Simulation summary

| Compound | Case | Method | Remark | Result |
|---|---|---|---|---|
| hydroxylated (001) surface of anatase TiO2, bearing 4.7 terminal OH groups per square nanometre | reaction O-H* + TiCp(OMe)3 → O-Ti(C5H5)(OMe)2* + MeOH (first ligand exchange), surface cell area 1.28 nm² | RPBE//r2SCAN+rVV10 | not checked against measurements | pre-reaction adsorption energy, negative when bound 1.55 eV; reaction energy from separated reactants to separated products 0.19 eV; energy of the separated products relative to the separated reactants, at the best site found 0.46 eV; reaction energy from separated reactants to adsorbed products, before desorption 0.53 eV; desorption energy of the volatile product -0.34 eV |
| α-cristobalite SiO2(101) with 4.9 single silanols per nm² | reaction Ge-O-H* + Sn(NMe2)4 → Ge-O-Sn(NMe2)3* + HNMe2 (next cycle's ligand exchange; following O-H* + GeCl4 → O-GeCl3* + HCl and then O-GeCl3* + H2O → O-GeCl2(OH)* + HCl and then O-GeCl2(OH)* + H2O → O-GeCl(OH)2* + HCl and then O-GeCl(OH)2* + H2O → O-Ge(OH)3* + HCl; the grafted Ge is bonded to one O of the surface), 1.63 nm² cell | HSE06-D3(BJ)//r2SCAN+rVV10 | - | vacuum-referenced LUMO level of the slab after the step and desorption of any gaseous product -1.42 eV |